Computed values

At the PBEsol+D3(BJ) level, a two-dimensional structure of GaSbTe₃ in R3m (2 layers) (remark: doubtful) shows a work function φ of 4.80 eV.
According to DFT-PBEsol, a (1 0 0)-oriented surface of rammelsbergite (nickel diarsenide) in Pnnm (9.3 Å film) has a work function φ of 4.78 eV.
When CoSi2 (Fm-3m) is measured, the work function is 4.4 eV. At the DFT (LDA) level, the fluorite-type cobalt disilicide (1 1 1) surface (12.4 Å film) shows a work function φ of 5.20 eV.
According to DFT-PBE, the (110) surface of MgHg2 in I4/mmm (10.8 Å film) has a work function φ of 3.97 eV.
At the DFT (LDA) level, the Al₂Ti (0 1 0) surface in Cmmm (17.9 Å film) shows a work function φ of 4.49 eV.
According to rev-vdW-DF2, a (001) film of ThSb (about 13 Å thick, with Bi for the outermost Sb) has a work function φ of 3.93 eV.
At the DFT (r2SCAN) level, the Sn₄Cu₃Au (0 1 0) surface in C2/m (6.3 Å film) shows a work function φ of 4.43 eV.
At the DFT-PBEsol level, the TiCrN₂ (1 1 0) surface in P4/mmm (8.3 Å film) shows a work function φ of 3.41 eV.
At the RPBE level, a two-dimensional structure of Sn₃H shows a work function φ of 4.61 eV.
At the DFT-PBE level, the Rh₄Ru₃ (1 0 0) surface in C2/m (4.5 Å film) shows a work function φ of 4.68 eV.
At the RPBE level, a (100) slab of Mo₃Ti₂ (about 13 Å thick ({211} on the underlying cubic axes), with Ta for the outermost Ti) shows a work function φ of 3.66 eV.
According to DFT (r2SCAN), the (100) surface of Cu3Al4 in C2/m (13.0 Å film) has a work function φ of 4.38 eV.
At the DFT-PBE level, the Sn₂AuNi (11-20) surface in P-3m1 (8.4 Å film) shows a work function φ of 4.49 eV.
At the r²SCAN+SOC level, the Al₂CuAg (11-20) surface in P-6m2 (7.1 Å film) shows a work function φ of 4.31 eV.
At the DFT-PBEsol level, the (11-20) surface of HfTiSi2 in R-3m (5.7 Å film) shows a work function φ of 4.47 eV.
According to DFT (r2SCAN), the (101) surface of Zr2Fe in I4/mcm (4.2 Å film) has a work function φ of 3.63 eV.
At the AM05 level, a (010) slab of TiSi (titanium monosilicide) (about 8 Å thick, with Mo for the outermost Ti) shows a work function φ of 3.96 eV.
At the DFT-PBEsol level, a (110) slab of RuSc (about 9 Å thick, with Ti for the outermost Sc) shows a work function φ of 4.48 eV.
At the DFT-PBEsol level, Al substituting for Sn (site 1 of 2) in a sheet of CdSn3O4 (16.7% Al) (remark: doubtful) shows a work function φ of 4.40 eV.
When NiSi (Pnma) is measured, the work function is 4.82 eV. According to DFT (LDA), the (001) surface of B20 NiSi in P213 (11.2 Å film) has a work function φ of 4.85 eV.
According to DFT (r2SCAN), the Mo₂Ti₂CN (1 0 0) surface in Imm2 (4.2 Å film) has a work function φ of 3.77 eV.
According to DFT (r2SCAN), a (111) slab of Zn₃Nb (about 9 Å thick, with Ir for the outermost Zn) has a work function φ of 5.09 eV.
According to DFT-PBEsol, the (11-20) surface of CoPtSi4 in R-3m (7.8 Å film) has a work function φ of 5.09 eV.
According to DFT-PBE, the NiPdCo (11-20) surface in P3m1 (7.8 Å film) has a work function φ of 4.53 eV.